SnGe3Se4 (C2/m), +1% biaxial strain in the (001) plane by PET-OMat-S (machine-learned potential) => mean atomic volume 24 Å³ per atom
LiBaBi (P-6m2, #187) by MACE-MPA-0 (machine-learned potential) => bulk elastic modulus 24 GPa